First-principles data

Calculations on a ScNbGe(001) slab (P4/nmm) (film thickness 7.4 Å) with DFT-LDA (remark: doubtful: it includes the strain energy of another functional's geometry) yield an E$_{surf}$ of 1.26 J m-2. Calculations on the (010) surface of Ge5S2SeTe2 (Cm) (5.9 Å film) with r2SCAN meta-GGA (remark: doubtful: it includes the strain energy of another functional's geometry) yield an E$_{surf}$ of 0.29 J m-2. Calculations on a Ni3Ti-type ZrPd$_3$(0001) slab (film thickness 11.5 Å) with PET-OMat-S (machine-learned potential) yield an E$_{surf}$ of 1.52 J m-2. With DFT-LDA, we obtain for a Mg$_2$Au$_2$Ag$_3$(100) slab (C2/m) (film thickness 4.4 Å) (remark: doubtful: it includes the strain energy of another functional's geometry) an E$_{surf}$ of 1.53 J m-2. Calculations on a Hg$_2$ZnS$_3$(010) slab (Cmc2$_1$) (film thickness 10.5 Å) with SevenNet-l3i5 (machine-learned potential) yield an E$_{surf}$ of 0.20 J m-2. Calculations on a MgYAu$_2$(110) slab (P4/mmm) (film thickness 7.2 Å) with WC (remark: doubtful: it includes the strain energy of another functional's geometry) yield an E$_{surf}$ of 0.96 J m-2. With HSE06 hybrid DFT, we obtain for the (11-20) surface of Pd2Cu7 (P-31m) (6.8 Å film) (remark: doubtful: it includes the strain energy of another functional's geometry) an E$_{surf}$ of 1.46 J m-2. With SevenNet-l3i5 (machine-learned potential), we obtain for the (111) surface of SmTl3 (Pm-3m) (5.5 Å film) an E$_{surf}$ of 0.38 J m-2.